Calculated properties

formula  symmetry  case  functional  remark  result
RbBr2Cl  Cm  (0 1 0) surface, 7.7 Å thick  LDA  doubtful: it includes the strain energy of another functional's geometry  surface energy 0.16 J/m²
Ta3Si5C8  P3m1  -  r2SCAN  -  density of states within about 0.4 eV of the Fermi level 0.279 states/eV per atom